Computed values

At the r2SCAN with HSE06 band edges level, Si vacancy in Bi2Si2O7 (space group C2/m) (in the growth that favours it most) shows a formation energy (EF = Eg/2) of 2.73 eV.
At the HSE level, the H-F pair (H_i–F_i) in GaN (remark: F_i–H_i can rearrange into a lower defect; F_i can rearrange into a lower defect) shows a pair binding energy (F_i^{0} + H_i^{+} -> (F_i–H_i)^{+}, energy cost of separating the pair) of 0.81 eV and a pair binding energy (F_i^{-} + H_i^{+} -> (F_i–H_i)^{0}, energy cost of separating the pair) of 1.40 eV.
At the r2SCAN with HSE06 band edges level, Cu vacancy in Ag3Cu3P2S8 (space group P1) (site 1a at 0.49 0.86 0.75) shows an acceptor level (0/-) above Ev of 0.13 eV and an acceptor level (0/-) below Ec of 2.20 eV.
At the r²SCAN level, the (100) surface of SrGe2 (space group Pnma) (ending in Sr over Ge) shows a mean in-plane tensile surface stress of 0.6 N/m.
According to r2SCAN with HSE06 band edges, interstitial Er in zircon-type ErPO4 (defect formation energy minimized over growth conditions) has a defect formation energy at the valence band maximum (q = +3) of -5.31 eV, a defect formation energy at the valence band maximum (q = +2) of -0.87 eV, a defect formation energy at the valence band maximum (q = +1) of 2.81 eV, a defect formation energy at the valence band maximum (q = 0) of 8.63 eV, a defect formation energy at the valence band maximum (q = -1) of 13.47 eV and a defect formation energy at the valence band maximum (q = -2) of 20.43 eV.
According to DD-RSH-CAM, an O vacancy defect in zircon-type ScPO4 (space group I41/amd) has a transition level (2+/0) above Ev of 4.31 eV and a transition level (2+/0) below Ec of 4.57 eV.
At the HSE level, O incorporated on the F sublattice in BaInGaF6 (space group P3m1) (Wyckoff position 3d (0.83, 0.17, 0.47)) shows a transition level (+/-) above Ev of 1.62 eV and a transition level (+/-) below Ec of 3.19 eV.
At the HSE level, the Zn-Se pair (Zn_In–Se_P) in InP shows a pair binding energy (Se_P^{+} + Zn_In^{-} -> (Se_P–Zn_In)^{0}, energy cost of separating the pair) of 0.47 eV.